PET-OMAD-S (machine-learned potential) predicts that In2PBi [I-42d] has a bulk modulus of 46 GPa.
DFT (PBEsol) gives TiGeAs [I4mm] a bulk modulus of 119 GPa.
DFT (PBEsol) gives Mg2Zn4Se3S2Te [P1] a bulk modulus of 59 GPa.
PET-MAD-S 1.6 (machine-learned potential) predicts that Au3Cu2Ag [C2/m] has a bulk modulus of 121 GPa.
MACE-MPA-0+D3(BJ) (machine-learned potential) gives SrCa2O3 [P-3m1] a bulk modulus of 106 GPa.
SevenNet-l3i5 (machine-learned potential) gives Ag2ZnZrTe4 [I-4] a bulk modulus of 37 GPa.
PET-MAD-S 1.6 (machine-learned potential) predicts that Ba2BeAs2 [Cmc21] has a bulk modulus of 37 GPa.
PET-OMAD-S (machine-learned potential) predicts that Ca4Ir2PdPtZn2 [Cm] has a bulk modulus of 88 GPa.
DFT (PBEsol) gives Sc2GaAlN4 [P4/mmm] a bulk modulus of 218 GPa.
HSE06 hybrid DFT gives La2Lu4CuAg [I4mm] a bulk modulus of 45 GPa.
SevenNet-0 (machine-learned potential) gives Ni3Au2Bi [P-6m2] a bulk modulus of 117 GPa.
DFT (PBEsol) gives BeO [Pm-3n] a bulk modulus of 173 GPa. In experiments on BeO (P63mc), the bulk modulus is 240 GPa.